Simulation summary

Sn on the P site (4-fold site) in LiP (P21/c) (sublattice concentration 1/32) was studied in r2SCAN+D3(BJ) (remark: doubtful: it includes the strain energy of another functional's geometry), where its substitution energy equals 1.6 eV.
Within GGA-PBEsol, As on the Te site (5-fold site) in a sheet of InSbTe2 (sublattice concentration 1/16) is found to have a substitution energy of 0.5 eV.
Within r2SCAN+D3(BJ), Al on the Ti site in HfS2Se2Ti (P2/m) (sublattice concentration 1/4) is found to have a substitution energy of 2.1 eV.
Within r²SCAN, Bi substituting for Cu in H2CuSe2O6 (P21/c) (1 in 4) (remark: not the ground state) is found to have a substitution energy of 0.2 eV.
Within r²SCAN, Ag on the Zn site in wurtzite-derived N2SiZn (sublattice concentration 1/8) is found to have a substitution energy of 3.8 eV.
Within MS1, Se on the O site (3-fold site) in K2Li2O4Rh (C2/m) (sublattice concentration 1/16) (remark: doubtful: it includes the strain energy of another functional's geometry) is found to have a substitution energy of 2.8 eV.
Pb on the Mo site (next to 2 Cu, 8 Mo and 4 Ru) in CuMo2Ru (P4mm) (sublattice concentration 1/16) was studied in r²SCAN (remark: doubtful: it includes the strain energy of another functional's geometry), where its substitution energy equals 1.6 eV.
Mn on the Fe site (site 1 of 3) in Fe3PdTi4 (P4/mmm) (sublattice concentration 1/12) was studied in MACE-MPA-0 (machine-learned potential), where its substitution energy equals -0.1 eV.
Within GGA-PBEsol, Au on the Ag site in AgHf3Mn2 (P4/mmm) (sublattice concentration 1/4) is found to have a substitution energy of -0.9 eV.
Al on the Ge site (site 3 of 6) in Ge5Sn (P-4m2) (sublattice concentration 1/20) was studied in GGA-PBEsol, where its substitution energy equals 0.3 eV.
Se on the F site in FH2ORb (Pnma) (sublattice concentration 1/8) was studied in r2SCAN+D3(BJ)-ATM, where its substitution energy equals 5.5 eV.
Cu substituting for Mg in MgHfZn2 (Fm-3m) (1 in 8) was studied in GGA-PBEsol, where its substitution energy equals 0.3 eV.